Relaxed structures from a DFT study of a Si dangling bond (backed by three Si) near the interface of SiO2 on Si(001)

They can include metastable forms and reference structures, such as a clean host or a free molecule. Learned potentials proposed many of the starting structures, and made any amorphous part.

A reaction's end (H6O86Si166), relaxed in HSE06:
258
Lattice="12.1738 0 0 0 12.1738 0 -0.3008 0.1299 29.8115" pbc="T T T"
O 5.986 6.083 0.137
Si 9.377 11.232 0.15
O 3.839 1.391 0.257
Si 2.485 9.037 0.402
Si 11.999 3.872 0.496
Si 11.705 7.932 0.492
O 10.439 10.064 0.538
Si 2.278 0.971 0.589
Si 4.494 5.557 0.644
Si 5.317 1.927 0.728
Si 7.476 6.609 0.704
Si 7.131 10.562 0.668
Si 9.667 3.278 0.921
H 0.105 6.578 0.901
O 9.896 0.271 1.06
Si 2.345 11.022 1.72
Si 3.487 7.346 1.805
Si 6.133 0.082 1.958
Si 1.093 2.485 1.965
Si 8.433 4.931 2.032
Si 7.2 8.58 1.96
Si 10.907 9.447 2.025
Si 4.826 3.745 2.089
Si -0.009 5.505 2.121
Si 9.683 1.389 2.244
Si 5.303 8.003 3.247
Si 0.551 10.417 3.207
Si 4.194 11.566 3.179
Si 2.92 3.134 3.327
Si 1.767 6.612 3.272
Si 6.656 4.286 3.42
Si 10.217 5.578 3.396
Si 9.015 9.082 3.382
Si 7.826 0.688 3.459
Si 11.608 1.768 3.46
Si 3.556 1.225 4.579
Si 5.993 6.177 4.647
Si 1.125 8.526 4.559
Si 4.754 9.796 4.645
Si 10.893 3.675 4.682
Si 2.388 4.904 4.747
Si 8.443 10.966 4.702
Si 7.212 2.484 4.8
Si 9.651 7.344 4.801
Si -0.049 12.105 4.753
Si 1.789 0.604 6.03
Si 5.34 1.834 6.033
Si 0.526 4.304 6.05
Si 11.527 7.968 6.044
Si 2.933 9.144 5.984
Si 6.594 10.36 6.031
Si 9.078 3.078 6.078
Si 4.216 5.528 6.06
Si 7.791 6.734 6.077
Si 10.266 11.547 6.072
Si 9.674 1.232 7.401
Si 1.145 2.452 7.372
Si 4.783 3.671 7.394
Si 8.431 4.899 7.419
Si -0.069 6.127 7.401
Si 3.572 7.349 7.393
Si 7.203 8.556 7.428
Si 10.88 9.75 7.44
Si 2.359 10.959 7.388
Si 5.987 12.193 7.388
Si 7.826 0.637 8.735
Si 11.497 1.857 8.746
Si 2.957 3.075 8.742
Si 6.605 4.267 8.764
Si 10.271 5.519 8.753
Si 1.755 6.721 8.755
Si 5.389 7.936 8.782
Si 9.043 9.137 8.785
Si 0.534 10.392 8.767
Si 4.173 11.568 8.752
Si -0.075 0.054 10.119
Si 3.56 1.242 10.092
Si 7.234 2.454 10.116
Si 10.897 3.69 10.107
Si 2.373 4.894 10.114
Si 5.988 6.087 10.136
Si 9.637 7.298 10.142
Si 1.124 8.544 10.096
Si 4.785 9.765 10.123
Si 8.437 10.997 10.101
Si 5.39 1.843 11.443
Si 2.947 9.135 11.443
Si 1.744 0.661 11.481
Si 9.062 3.099 11.465
Si 0.566 4.273 11.471
Si 4.169 5.49 11.519
Si 7.814 6.671 11.51
Si 11.479 7.923 11.458
Si 6.611 10.397 11.46
Si 10.259 11.626 11.455
Si 9.679 1.296 12.82
Si 4.804 3.634 12.846
Si -0.035 6.098 12.805
Si 3.53 7.343 12.848
Si 7.187 8.547 12.779
Si 10.831 9.766 12.762
Si 2.328 10.959 12.762
Si 5.996 12.223 12.824
Si 1.185 2.482 12.89
Si 8.443 4.857 12.917
Si 8.987 9.198 14.107
Si 0.498 10.322 14.083
Si 4.138 11.553 14.118
Si 7.827 0.749 14.156
Si 11.494 1.901 14.209
Si 10.354 5.506 14.179
Si 1.735 6.692 14.242
Si 5.372 7.977 14.153
Si 3.048 3.01 14.284
Si 6.574 4.22 14.275
Si 9.717 7.401 15.417
Si 8.37 11.065 15.424
Si -0.101 12.149 15.412
Si 5.975 6.163 15.478
Si 1.052 8.542 15.548
Si 4.772 9.784 15.53
Si 3.588 1.096 15.617
Si 10.922 3.711 15.633
Si 2.502 4.892 15.596
Si 7.143 2.388 15.745
Si 7.942 6.594 16.637
Si 10.28 11.428 16.712
Si 1.776 0.097 16.798
Si 2.835 9.351 16.803
Si 6.437 10.926 16.756
Si 8.883 3.557 16.878
Si 0.684 4.317 16.925
Si 11.249 8.453 16.868
Si 5.53 1.038 16.99
Si 4.307 5.572 17.004
O 8.29 5.067 17.108
O 10.736 9.947 17.235
O 2.326 10.816 17.305
O 0.405 5.764 17.612
H 4.795 4.346 17.702
H 10.037 0.133 17.886
O 7.847 7.631 17.892
O 3.083 8.419 18.14
O 6.877 10.157 18.149
O 1.272 0.755 18.198
O 1.055 3.332 18.172
O 9.212 3.108 18.419
O 11.338 7.831 18.374
Si 4.153 7.299 18.641
Si 11.7 6.338 18.836
Si 7.031 8.681 18.797
Si 1.589 2.084 19.04
O 10.365 5.458 18.978
O 5.546 8.069 18.951
Si 4.605 1.327 19.203
O 3.2 2.179 19.237
Si 9.662 4.144 19.589
O 4.31 12.012 19.814
O 3.723 6.719 20.119
O 5.638 2.102 20.181
O 0.388 6.335 20.18
O 7.839 8.837 20.184
O 0.783 1.977 20.44
O 8.404 4.641 20.442
O 10.753 3.4 20.477
H 2.114 11.018 20.61
O 6.077 5.732 20.795
O 8.006 1.464 21.109
H 2.395 7.968 21.061
O 8.727 11.148 21.147
Si 3.449 11.393 21.067
O 10.595 0.873 21.162
Si 11.538 2.199 21.182
Si 4.705 6.36 21.378
Si 6.55 2.02 21.512
Si 7.266 4.922 21.525
Si 8.113 9.702 21.522
Si 9.118 0.439 21.678
Si 0.523 6.975 21.651
O 1.692 8.081 21.706
O 4.189 10.101 21.693
O 6.713 3.515 22.1
O 11.309 7.68 22.053
O 3.347 0.355 22.218
O 5.048 7.702 22.193
O 4.004 5.242 22.302
O 6.706 9.823 22.29
O 9.166 9.02 22.515
O 5.856 1.082 22.643
O 0.787 5.73 22.644
Si 5.226 9.259 22.583
O 11.783 2.674 22.707
O 7.765 5.82 22.776
Si 4.332 1.148 23.214
O 3.896 2.694 23.159
O 9.961 4.571 23.203
Si 10.369 8.239 23.222
O 9.043 0.526 23.295
Si 3.871 4.241 23.565
Si 11.008 3.524 23.844
Si 8.946 5.642 23.866
O 9.726 7.031 24.094
Si 1.082 5.332 24.17
O 11.251 9.153 24.231
O 4.991 9.421 24.184
O 2.45 4.51 24.262
O 11.321 0.255 24.477
Si 9.87 0.943 24.61
O 4.242 0.483 24.693
O 10.116 2.53 24.747
O -0.09 4.352 24.717
O 5.031 4.525 24.662
O 1.175 6.676 25.044
O 1.704 12.001 24.987
O 4.812 7.056 25.151
O 8.391 5.108 25.276
Si 5.439 8.512 25.45
O 7.063 8.515 25.607
Si 0.23 12.16 25.631
Si 3.092 0.126 25.775
Si 11.176 9.374 25.84
O 9.114 0.459 25.931
Si 4.935 5.613 25.857
O 9.592 9.403 26.142
O -0.25 10.747 26.3
Si 1.141 7.386 26.489
O 2.27 8.543 26.538
O 0.321 1.301 26.609
O 11.881 8.137 26.63
Si 8.063 9.284 26.629
O 6.271 5.715 26.745
O 3.332 11.025 26.731
O 2.91 1.408 26.75
Si 7.752 5.078 26.752
O 3.663 5.241 26.756
O 7.476 10.782 26.807
O 4.828 8.993 26.873
O 7.495 3.568 27.236
Si 8.313 12.105 27.208
Si 3.343 9.506 27.262
Si 1.56 1.933 27.489
O 1.747 3.554 27.626
O 1.401 6.226 27.606
O 8.716 5.926 27.747
O 7.321 1.05 27.788
Si 2.475 5.006 27.82
O 8.111 8.505 28.043
Si 7.329 2.524 28.45
O 9.334 11.692 28.396
Si 8.704 7.188 28.786
O 1.305 1.217 28.919
O 3.069 9.435 28.859
H 6.054 10.481 29.231
O 5.929 2.599 29.279
O 3.191 5.16 29.266
O 10.246 7.516 29.289
O 8.595 2.796 29.397
O 0.648 8.682 29.736
